First-principles data

| Formula | Case | Theory | Remark | net Mo growth per cycle at 100 °C [atoms/nm²] | net Mo growth per cycle at 200 °C [atoms/nm²] | net Mo growth per cycle at 300 °C [atoms/nm²] | net Mo growth per cycle at 400 °C [atoms/nm²] |
|---|---|---|---|---|---|---|---|
| molybdenum thermal ALD on the Mo(110) surface by alternating MoO₂Br₂ and O₂ pulses | doses: 10 Pa for 2 s then 100 Pa for 10 s, with 5 s purges | a mean-field microkinetic model on rev-vdW-DF2 (worse than guessing on published processes) | this model missed its lab check; saturation is unsure, as dense layers rebuild the surface; no growth of Mo, with solid MoO2 favoured; that may be false, as this functional puts deposition too far uphill | 0.00 | 0.00 | 0.00 | 0.00 |